Simulation summary

a free-standing (110) film of 8 cation layers cut from cubic (fluorite, Fm-3m) CeO2, with 6 H2O taken up on each face per 42 Å² cell
functional: r2SCAN+rVV10
remark: not checked against measurements
energy relative to the bulk cubic (fluorite, Fm-3m) phase and free H2O at 0 K: -264.8 meV per cation